Calculated properties

| Compound | Case | Theory | Remark | Result |
|---|---|---|---|---|
| cubic In$_{2}$O$_{3}$ | technetium-for-indium substitution, charge +2, spin 1, on the In site with 6 O at a mean 2.19 Å, about C2 symmetry, nucleus: O with 1 Tc at 1.90 Å and 3 In at 2.33 to 2.37 Å, 1.9 Å from the atom with the most spin, mean of 2 alike | HSE06 hybrid DFT | - | isotropic ¹⁷O HFCC -1.76 MHz; anisotropic ¹⁷O hyperfine coupling constant b (A∥ = a + 2b) -5.96 MHz; ¹⁷O nuclear quadrupole coupling e²Qq/h -5.06 MHz; nuclear quadrupole coupling asymmetry η 0.62; net spin within the atom's Voronoi cell 0.060 electrons; atomic p spin population ρ$_{p}$ (PAW sphere) 0.028 electrons |
| Ge(100)-(2×1):H with H–Ge–Ge–H dimers | Zn atom (in C2H5Zn; bonded to C, and to Ge of the surface) of the adsorbed product of the step Ge-H* + ZnEt2 → Ge-ZnEt* + C2H6, coverage 0.78 × 10¹⁴ cm⁻² | HSE06 ΔSCF on r2SCAN+rVV10 geometries | its lab check passed, but had no case like this; its calibration, in a metal, may not carry over; the product may have lower forms | E$_{B}$(Zn 2p3/2) (adsorbate-free surface E$_{vac}$ = 0, calibrated to one experimental line) 1027.10 eV |
| thermal ALD of Ru on Ru(10-15) from Ru(PhEt)(chd), then H2O | doses: 10 Pa for 2 s then 100 Pa for 10 s, with 5 s purges, PhEt: ethylbenzene, chd: 1,3-cyclohexadiene | a mean-field microkinetic model on rev-vdW-DF2 (worse than guessing on published processes) | this model missed its lab check; every site acts as a step edge in the model; the precursor already loosens a ligand as it lands; the model has no sink for the precursor's carbon, so any that stays limits growth; by-products leave only because the model's crowding weakens their binding; unlimited, CVD-like growth from an endless supply of gas | net areal density of Ru atoms added per cycle at 300 °C 140 atoms/nm² |
| sapphire (Al$_{2}$O$_{3}$) | defect pair of a gallium-for-aluminum substitution and a magnesium-for-aluminum substitution, charge -1, atom: Ga with 6 O at 1.87 to 2.10 Å, part of the defect | r2SCAN ΔSCF | such values missed their lab check, which had only other elements | Ga 2p BE shift referenced to the gallium-on-aluminum defect with charge 0 -0.50 eV; initial-state component of the Ga 2p XPS chemical shift, referenced to gallium substituting for aluminum in the 0 charge state -0.51 eV; final-state screening term in ΔE$_{B}$(Ga 2p) relative to Ga_Al(q = 0) 0.01 eV |